DFT results

| crystal | space group | functional | result |
|---|---|---|---|
| CTiZnZr2 | P4/mmm | DFT (r2SCAN) | spectral position of the reflectivity minimum 420 nm; R_min at the reflectivity dip 47 % |
| Mo2N | P63/mmc | DFT (r2SCAN) | mean Bader atomic volume of molybdenum 13.6 Å³; mean Bader atomic volume of nitrogen 8.9 Å³ |